Simulation summary

r2SCAN gives the (1 0 0) surface plane of AuIn$_{8}$ intermetallic (I4/mmm, tetragonal) (film 14.7 angstroms in thickness) an E$_{vac}$ − E$_{F}$ of 4.02 eV.
r2SCAN gives the (11$\bar{2}$0) surface plane of CoCu intermetallic (R$\bar{3}$m, rhombohedral) (film 5.0 angstroms in thickness) an E$_{vac}$ − E$_{F}$ of 4.44 eV.
PBEsol predicts that the (1 0 0) surface plane of LaIrGa$_{3}$ intermetallic (I4mm, tetragonal) (film 6.4 angstroms in thickness) has an E$_{vac}$ − E$_{F}$ of 3.97 eV.
r2SCAN gives $\mathrm{V_{Se}}^{×}$ (site 3 of 7) in a sheet of Hf$_{2}$Se$_{7}$TeTi$_{2}$ (36 atoms per supercell) an E$_{vac}$ − E$_{F}$ of 5.06 eV.
BEEF-vdW predicts that a slab model of the (101) surface of BaCo$_{2}$Si$_{2}$ (barium cobalt silicide) (~11 Å thick, indexed on the ordered crystal's axes) has an E$_{vac}$ − E$_{F}$ of 4.26 eV.
r2SCAN gives the (10$\bar{1}$0) surface plane of Cu$_{2}$Al intermetallic (P$\bar{3}$m1, trigonal) (film 10.7 angstroms in thickness) an E$_{vac}$ − E$_{F}$ of 4.52 eV.
AM05 gives the (11$\bar{2}$0) surface plane of CoNiCu$_{3}$ intermetallic (R3m, rhombohedral) (film 3.7 angstroms in thickness) an E$_{vac}$ − E$_{F}$ of 4.29 eV.
PBEsol predicts that a (11-20) film of ZrAuGa (about 9 Å thick) has an E$_{vac}$ − E$_{F}$ of 4.56 eV.
r2SCAN predicts that the (1 0 0) surface plane of HfCoGe (hafnium cobalt germanide) (Pnma, orthorhombic) (film 16.0 angstroms in thickness) has an E$_{vac}$ − E$_{F}$ of 4.78 eV.
HSE06 gives the (1 0 1) surface plane of Nb$_{2}$VSi$_{2}$ (niobium vanadium silicide) (P4/mbm, tetragonal) (film 12.4 angstroms in thickness) an E$_{vac}$ − E$_{F}$ of 3.86 eV.
PBEsol gives the (1 0 0) surface plane of VCr$_{8}$ intermetallic (I4/mmm, tetragonal) (film 4.2 angstroms in thickness) (remark: doubtful: the cells may be in different spin or electronic states, so their differences needn't come from the stated change) an E$_{vac}$ − E$_{F}$ of 3.87 eV.
PBEsol predicts that the (1 0 1) surface plane of Nb$_{8}$Ru intermetallic (I4/mmm, tetragonal) (film 6.1 angstroms in thickness) has an E$_{vac}$ − E$_{F}$ of 3.73 eV.
r2SCAN predicts that a slab model of the (010) surface of In$_{5}$P$_{4}$Sb (~11 Å thick ({110} of the parent cubic lattice), outermost P replaced by N) has an E$_{vac}$ − E$_{F}$ of 4.37 eV.
r2SCAN gives the (11-20) surface of Cr3N (P6322) (9.2 Å film) an E$_{vac}$ − E$_{F}$ of 3.65 eV.
vdW-DF3-opt1 predicts that the (11$\bar{2}$0) surface plane of AlC$_{2}$Hf$_{4}$Se (P$\bar{6}$m2, hexagonal) (film 8.3 angstroms in thickness) has an E$_{vac}$ − E$_{F}$ of 3.64 eV.
LDA predicts that the (11$\bar{2}$0) surface plane of RuIr$_{3}$ intermetallic (R$\bar{3}$m, rhombohedral) (film 8.1 angstroms in thickness) has an E$_{vac}$ − E$_{F}$ of 4.57 eV.
r2SCAN gives the (0 0 1) surface plane of AuSnSb (gold tin antimonide) (Pbca, orthorhombic) (film 6.6 angstroms in thickness) an E$_{vac}$ − E$_{F}$ of 4.56 eV.
vdW-DF3-opt2 gives a (112̄0) slab of trigonal LaYZn₂In₂ (P3̄m1) (4.6 Å thin film) an E$_{vac}$ − E$_{F}$ of 3.98 eV.
BLYP gives the (110) surface of Sc3Au2Cu (P4/mmm) (7.0 Å film) an E$_{vac}$ − E$_{F}$ of 2.70 eV.
PBEsol gives the (1 1 0) surface plane of HfFeB$_{4}$ (hafnium iron boride) (Cmmm, orthorhombic) (film 11.1 angstroms in thickness) an E$_{vac}$ − E$_{F}$ of 5.38 eV.
r2SCAN gives a (010) film of TiPt2 (about 8 Å thick, with Ni for the outermost Pt) (remark: doubtful) an E$_{vac}$ − E$_{F}$ of 4.03 eV.
PBEsol+SOC predicts that a slab model of the (001) surface of ZrTiSi (zirconium titanium silicide) (~7 Å thick, indexed on the ordered crystal's axes) has an E$_{vac}$ − E$_{F}$ of 3.28 eV.
r²SCAN+SOC gives the (110) surface of B19 WIr (Pmma) (5.9 Å film) an E$_{vac}$ − E$_{F}$ of 4.69 eV.
r2SCAN predicts that the (0 0 1) surface plane of RuIr$_{3}$Co intermetallic (C2/m, monoclinic) (film 10.1 angstroms in thickness) (remark: doubtful) has an E$_{vac}$ − E$_{F}$ of 5.19 eV.
HSE06 predicts that the (0 1 0) surface plane of CrRh$_{2}$ intermetallic (Cmcm, orthorhombic) (film 13.7 angstroms in thickness) has an E$_{vac}$ − E$_{F}$ of 4.85 eV.
optB88-vdW predicts that the (1 0 0) surface plane of WRu$_{3}$ intermetallic (I4/mmm, tetragonal) (film 5.7 angstroms in thickness) has an E$_{vac}$ − E$_{F}$ of 5.00 eV.
LDA gives the (1 1 0) surface plane of Zr$_{3}$Fe$_{2}$Ir intermetallic (P4/mmm, tetragonal) (film 4.5 angstroms in thickness) an E$_{vac}$ − E$_{F}$ of 3.25 eV.
HSE06 predicts that the (10$\bar{1}$0) surface plane of Y$_{3}$PtAl$_{3}$Ge$_{2}$ (yttrium platinum aluminum germanide) (P$\bar{6}$2m, hexagonal) (film 18.0 angstroms in thickness) has an E$_{vac}$ − E$_{F}$ of 2.92 eV.
r2SCAN predicts that the (0 0 1) surface plane of Ru$_{5}$AuGa$_{6}$ intermetallic (Immm, orthorhombic) (film 12.7 angstroms in thickness) has an E$_{vac}$ − E$_{F}$ of 4.79 eV.
PBEsol predicts that a slab model of the (100) surface of BaMnCoP$_{2}$ (barium manganese cobalt phosphide) (thickness ~8 Å, Cu replacing the outermost Mn atoms) has an E$_{vac}$ − E$_{F}$ of 3.76 eV.
LDA predicts that the (0 0 1) surface plane of Fe$_{3}$Ni$_{2}$ intermetallic (Pmna, orthorhombic) (film 11.3 angstroms in thickness) has an E$_{vac}$ − E$_{F}$ of 4.46 eV.
r2SCAN predicts that a slab model of the (0001) surface of Ti$_{2}$W$_{3}$ intermetallic (~9 Å thick ({111} of the parent cubic lattice), outermost Ti replaced by Al) has an E$_{vac}$ − E$_{F}$ of 4.61 eV.